1. product complex of the gas-phase silylation Sc(Me-amd)Cp2 + SiH4 → Sc(Me-amd)(SiH3)Cp + CpH, singlet; Me-amd: N,N'-dimethylacetamidinate: ωB97X-D3(BJ) d(Sc–C) for the bond broken by the reaction 2.98 Å, Mayer bond order of the reaction's scissile Sc–C bond 0.25, d(H–Si) for the bond broken by the reaction 3.24 Å, Mayer bond order of the reaction's scissile H–Si bond 0.00, r_Sc–Si (bond formed during the reaction) 2.70 Å, Mayer bond order for the scandium–silicon bond established in the course of the reaction 0.82
2. the gas-phase protolysis Sc(MeCp)3 + HCOOH → Sc(HCOO)(MeCp)2 + MeCpH, MeCpH: 1-methylcyclopentadiene: ωB97X-D3(BJ) length of the reacting Sc–C bond in the first reactant 2.50 Å, Mayer bond index for the Sc-C bond that reacts in the first reactant 1.63, net charge on the Sc atom in reactant 1 by Hirshfeld partitioning 0.42 e, H–O bond length (reacting bond, second reactant) 0.97 Å, Mayer bond order of the second reactant's reacting hydrogen–oxygen bond 0.95